DFT results

According to hybrid DFT (HSE06), a Cl_O center in monoclinic CaFO (C2/m) (1 in 8) has a lattice constant a of 6.724 Å, a lattice constant b of 3.968 Å, a lattice constant c of 6.436 Å, a mean distance from the doped site to its nearest neighbour of 2.287 Å and a change in volume per atom of 7.111 %.

According to DFT (r2SCAN), the (100) facet of tetragonal Al3Zr (8.0 Å film) has a surface energy of 1.82 J/m².

According to DFT (PBEsol), L12 Pt3Ag (Pm-3m) has a density of states within about 0.4 eV of the Fermi level of 0.873 states/eV per atom.

According to rev-vdW-DF2, a free-standing 2D crystal of monoclinic S2Te (C2) (4 layers) has a cleavage energy of 0.37 J/m².

At the SOGGA level, monoclinic I3InSn (C2/m) (remark: doubtful: it includes the strain energy of another functional's geometry) shows a formation energy of -0.60 eV per atom.

At the HSE12s level, trigonal Ni2S3Sn (P-3m1) (remark: doubtful: it relaxed to a cell whose proportions differ from the given one's by over 8%) shows a volume of 20.2 Å³ per atom.

At the DFT (r2SCAN) level, a Cu_Co[0] center (next to 4 Co, 4 Cu and 4 Ni) in tetragonal CoCuNi (P4mm) (54-atom cell, from the pure elements) shows a formation energy of 0.17 eV.

At the DFT (PBEsol) level, a Li_Nb[0] center (site 3 of 3) in orthorhombic LiNb4O6 (Pmmm) (33-atom cell) (remark: doubtful: the average over energy may be far from the value at the Fermi level itself, and can even change the other way) shows a density of states within about 0.4 eV of the Fermi level of 0.213 states/eV per atom.

At the hybrid DFT (HSE06) level, triclinic Al2Rb2SSe3 (P1) shows a calculated band gap of 3.76 eV.

At the hybrid DFT (HSE06) level, a slab model of the (100) surface of BW (about 10 Å thick) shows a density of states within about 0.2 eV of the Fermi level of 0.317 states/eV per atom.

At the hybrid DFT (HSE06) level, monoclinic OsSbTe (P21/c) shows a calculated band gap of 1.42 eV.

At the DFT (PBEsol) level, the (010) facet of monoclinic PtSeTe (P21/m) (5.9 Å film) shows a calculated band gap of 0.00 eV.

According to DFT (r2SCAN), a N_i[0] center in cubic FeIrV6 (Pm-3) (32-atom cell) has a density of states within about 0.4 eV of the Fermi level of 0.746 states/eV per atom.

According to BEEF-vdW, the (100) facet of tetragonal InPd2Th2 (P4/mbm) (11.7 Å film) has a density of states within about 0.2 eV of the Fermi level of 0.920 states/eV per atom.

According to PBEsol+SOC, V substituting for Ta in NiTa2O6 (P42/mnm) (1 in 8) has a net spin moment of the cell of 7.988 μB, a largest spin moment on one atom of 1.539 μB and a largest orbital moment on one atom, in size of 0.150 μB.

At the hybrid DFT (HSE06) level, trigonal NaRhS2 (P-3m1) (remark: doubtful: it includes the strain energy of another functional's geometry) shows a formation energy of -0.98 eV per atom.

According to hybrid DFT (HSE06), Sb substituting for Si in MnFeSi2 (Fm-3m) (1 in 16) has a density of states within about 0.4 eV of the Fermi level of 0.365 states/eV per atom.

At the optB88-vdW level, a C_N[0] center (site 4 of 5) in monoclinic CHf5N5Ti (Pm) (24-atom cell) shows a density of states within about 0.4 eV of the Fermi level of 0.296 states/eV per atom.

According to PET-OMAD-S (machine-learned potential), orthorhombic Al6In2Sb7Sn (Imm2) (far pair) (remark: doubtful: the cells may differ in a second way, such as a distortion that only some of them made, so their differences needn't come from the stated change) has an interaction energy of the pair (negative for attraction) of -0.100 eV.

At the DFT (PBEsol) level, Cu substituting for Rh in SmRh2 (Fd-3m) (25% Cu) shows a lattice constant a of 7.442 Å, a mean distance from the doped site to its 6 nearest neighbours of 2.581 Å and a change in volume per atom of -2.083 %.

At the PET-OMAD-S (machine-learned potential) level, a Vac_Mo[0] center in trigonal MoSeTe3Zr (P3m1) (24-atom cell, from the pure elements) (remark: doubtful: it includes the strain energy of another functional's geometry) shows a formation energy of 2.82 eV.

According to hybrid DFT (HSE06), the (11-20) surface of NaLiCuF6 (P312) (5.0 Å film) has a net magnetic moment of 0.11 μB per atom.

According to mBJ, tetragonal ordered CdS0.5Te0.5 (I-42d) has a mean electron effective mass of 0.18 electron masses.

According to DFT (r2SCAN), a Vac_Ti[0] center in tetragonal CHfMgTi2 (P4/mmm) (30-atom cell) has a mean outward shift of the defect site's first shell of neighbours of 0.080 Å and a largest shift of a host atom of 0.081 Å.